Calculated properties

Formula	System	Functional	Remark	Result
clean AlN(11-20)	reaction GaCH3(g) → GaCH3* (adsorption of a growth species), 1.07 nm² cell	RPBE//r2SCAN+rVV10	not checked against measurements	adsorption energy (negative if bound) -1.36 eV
adsorbed TMA on the clean GaN (10-10) facet	not dissociated, surface concentration 1.01E14 cm-2	ωB97M-V//r2SCAN+rVV10	not checked against measurements; partly dissociated, with a bond stretched by over 18%; at best metastable, as a reacted form is lower in r2SCAN+rVV10	adsorption energy (against half a free Al2Me6 molecule) -2.02 eV
one CH4 molecule on free-standing nanoporous graphene (one C6 ring removed, 6 pore-edge C atoms replaced by N)	-	rev-vdW-DF2 on r2SCAN+rVV10 geometries	r2SCAN+rVV10 missed its lab check on the few such cases measured; the molecule can also react with the sheet	adsorption energy (in its physisorption well, negative if bound) -0.175 eV
AlCl3 on an a-SiO2 surface with an OH density of 4.1 nm⁻²	not dissociated, surface concentration 0.69E14 cm-2	ωB97M-V//r2SCAN+rVV10	the same calculation in r2SCAN+rVV10 missed its lab check; one small patch, and a learned potential made the glass; the surface is metastable, as it has a lower form	adsorption energy (against half a free Al2Cl6 molecule) -1.08 eV